Computed values

- RhAuPb4 in I422, -1.6% uniaxial strain along [110]: r2SCAN near-Fermi-level density of states (DOS, window half-width ≈ 0.2 eV) 0.483 states/eV per atom
- YNbSe<sub>4</sub> in P-4m2: PBEsol (remark: doubtful) near-Fermi-level density of states (DOS, window half-width ≈ 0.2 eV) 0.247 states/eV per atom